First-principles data

r2SCAN predicts that BePt$_4$Si$_3$Th$_2$ (P$\bar{4}$m2) has a first-neighbor distance r(Pt–Si) of 2.41 Å, a first-neighbor distance r(Pt–Be) of 2.42 Å and a first-neighbor distance r(Th–Be) of 3.20 Å.

r2SCAN gives HfNiPdZn (F$\bar{4}$3m) a first-neighbor distance r(Hf–Ni) of 2.68 Å, a first-neighbor distance r(Ni–Zn) of 2.68 Å and a first-neighbor distance r(Pd–Zn) of 2.68 Å.

r²SCAN+U gives Ca$_3$Fe$_4$Mo$_6$O$_{24}$ (P$\bar{1}$) a first-neighbor distance r(Mo–O) of 1.74 Å, a first-neighbor distance r(Fe–O) of 1.98 Å and a first-neighbor distance r(Ca–O) of 2.25 Å.

r2SCAN gives PbCdOCl2 (P21/c) a first-neighbor distance r(Cd–O) of 2.21 Å, a first-neighbor distance r(Pb–O) of 2.25 Å and a first-neighbor distance r(Cd–Cl) of 2.51 Å.

r2SCAN gives Cu$_6$La$_2$P$_3$ (P$\bar{6}$2m) a first-neighbor distance r(Cu–P) of 2.34 Å and a first-neighbor distance r(La–Cu) of 3.04 Å.

r²SCAN+rVV10 predicts that TcC$_4$H$_6$S$_4$ (C2/m) has a first-neighbor distance r(C–H) of 1.09 Å, a first-neighbor distance r(C–S) of 1.71 Å and a first-neighbor distance r(Tc–S) of 2.30 Å.

r2SCAN predicts that CaCo$_2$Si (R$\bar{3}$m) has a first-neighbor distance r(Co–Si) of 2.34 Å and a first-neighbor distance r(Ca–Co) of 2.75 Å.

r2SCAN predicts that Pt$_3$SnSr$_2$Zn$_4$ (P$\bar{4}$m2) has a first-neighbor distance r(Pt–Zn) of 2.53 Å, a first-neighbor distance r(Zn–Sn) of 2.69 Å and a first-neighbor distance r(Sr–Pt) of 3.26 Å.

r2SCAN gives LiNpO$_5$Sr (C2/c) a first-neighbor distance r(Np–O) of 1.92 Å, a first-neighbor distance r(Li–O) of 1.98 Å and a first-neighbor distance r(Sr–O) of 2.43 Å.

r²SCAN+U gives FePuF6 (P-1) a first-neighbor distance r(Fe–F) of 1.99 Å and a first-neighbor distance r(Pu–F) of 2.20 Å.

r2SCAN gives Ga$_2$LaZn$_2$ (I4/mmm) a nearest-neighbour Zn–Zn distance of 2.46 Å, a first-neighbor distance r(Zn–Ga) of 2.57 Å and a first-neighbor distance r(La–Zn) of 3.28 Å.

r2SCAN gives Zr6As2N (C2/m) a first-neighbor distance r(Zr–N) of 2.25 Å and a first-neighbor distance r(Zr–As) of 2.74 Å.

r²SCAN+rVV10 gives C$_{28}$H$_{24}$O$_4$S$_4$ (P$\bar{1}$) a first-neighbor distance r(H–O) of 0.98 Å, a first-neighbor distance r(C–H) of 1.08 Å, a first-neighbor distance r(C–O) of 1.34 Å, a nearest-neighbour C–C distance of 1.39 Å and a first-neighbor distance r(C–S) of 1.76 Å.

r2SCAN gives Zr3Zn4 (I4/mmm) a nearest-neighbour Zn–Zn distance of 2.62 Å and a first-neighbor distance r(Zr–Zn) of 2.92 Å.

r²SCAN+rVV10 gives C$_{17}$H$_{13}$ClO$_2$ (P2$_1$) a first-neighbor distance r(C–H) of 1.08 Å, a nearest-neighbour C–C distance of 1.33 Å, a first-neighbor distance r(C–O) of 1.41 Å and a first-neighbor distance r(C–Cl) of 1.74 Å.

r2SCAN predicts that ordered SrMg$_{0.5}$Zn$_{0.5}$Ag (Ibam) has a first-neighbor distance r(Ag–Zn) of 2.73 Å, a first-neighbor distance r(Mg–Ag) of 2.80 Å and a first-neighbor distance r(Sr–Ag) of 3.28 Å.

r2SCAN predicts that CoSiZn$_2$ (P6$_3$/mmc) has a first-neighbor distance r(Co–Si) of 2.23 Å and a nearest-neighbour Zn–Zn distance of 2.54 Å.

r2SCAN gives MnZn6 (Fm-3m) a first-neighbor distance r(Mn–Zn) of 2.65 Å.

r²SCAN+rVV10 gives C$_{12}$H$_{18}$MoN$_6$O$_3$ (R$\bar{3}$) a first-neighbor distance r(C–H) of 1.07 Å, a first-neighbor distance r(C–N) of 1.33 Å and a first-neighbor distance r(Mo–O) of 1.74 Å.

r2SCAN predicts that LaLiO$_6$SrTe (F$\bar{4}$3m) has a first-neighbor distance r(Te–O) of 1.91 Å, a first-neighbor distance r(Li–O) of 2.03 Å, a first-neighbor distance r(La–O) of 2.78 Å and a first-neighbor distance r(Sr–O) of 2.78 Å.

r2SCAN gives As$_2$CuLaPd (I$\bar{4}$m2) a first-neighbor distance r(Cu–As) of 2.51 Å, a first-neighbor distance r(Pd–As) of 2.51 Å and a first-neighbor distance r(La–As) of 3.25 Å.

r2SCAN gives Li3ZrV2S6 (C2/m) a first-neighbor distance r(V–S) of 2.44 Å, a first-neighbor distance r(Li–S) of 2.54 Å and a first-neighbor distance r(Zr–S) of 2.54 Å.

r2SCAN predicts that B$_6$Ba$_8$N$_{12}$Sr (Pm$\bar{3}$m) has a first-neighbor distance r(B–N) of 1.34 Å, a first-neighbor distance r(Sr–N) of 2.64 Å and a first-neighbor distance r(Ba–N) of 2.79 Å.

r²SCAN+rVV10 gives CaInP (Pnma) a first-neighbor distance r(In–P) of 2.68 Å and a first-neighbor distance r(Ca–P) of 2.91 Å.

r2SCAN gives Ga$_2$In$_2$Mg$_3$ (P$\bar{1}$) a nearest-neighbour Ga–Ga distance of 2.65 Å, a first-neighbor distance r(Mg–Ga) of 2.78 Å and a first-neighbor distance r(In–Ga) of 2.86 Å.

r²SCAN+rVV10 predicts that RbAg2SbSe4 (I-42m) has a first-neighbor distance r(Sb–Se) of 2.50 Å, a first-neighbor distance r(Ag–Se) of 2.71 Å and a first-neighbor distance r(Rb–Se) of 3.37 Å.

r2SCAN gives Rb2Zn2O3 (C2/m) a first-neighbor distance r(Zn–O) of 1.90 Å and a first-neighbor distance r(Rb–O) of 2.75 Å.

r2SCAN predicts that CeLi$_2$NdO$_2$Te$_2$ (P4mm) has a first-neighbor distance r(Ce–O) of 2.37 Å, a first-neighbor distance r(Nd–O) of 2.37 Å and a first-neighbor distance r(Li–Te) of 2.73 Å.

r²SCAN+rVV10 gives orthorhombic AgInSe$_2$ a first-neighbor distance r(In–Se) of 2.59 Å and a first-neighbor distance r(Ag–Se) of 2.63 Å.

r2SCAN predicts that In$_3$La$_3$Zn$_2$ (Immm) has a first-neighbor distance r(Zn–In) of 2.87 Å, a first-neighbor distance r(La–Zn) of 3.00 Å and a first-neighbor distance r(La–In) of 3.47 Å.

r2SCAN gives Ga$_3$Ge$_2$In$_3$Pt (P$\bar{6}$2m) a first-neighbor distance r(Pt–Ga) of 2.68 Å, a first-neighbor distance r(Ga–Ge) of 2.75 Å and a first-neighbor distance r(Pt–In) of 2.79 Å.

r2SCAN predicts that Co$_2$GaLa (Pmma) has a nearest-neighbour Co–Co distance of 2.41 Å, a first-neighbor distance r(Co–Ga) of 2.49 Å and a first-neighbor distance r(La–Co) of 2.81 Å.